First-principles data

## Ni<sub>2</sub>TaGe<sub>3</sub> (P4/mmm)
optB88-vdW results
density of states within about 0.4 eV of the Fermi energy: 0.623 states/eV per atom

## Y<sub>4</sub>CTe<sub>2</sub> (P-1), substitutional boron on the carbon site, 1 out of 5
r2SCAN+SOC results
density of states within about 0.4 eV of the Fermi energy: 0.628 states/eV per atom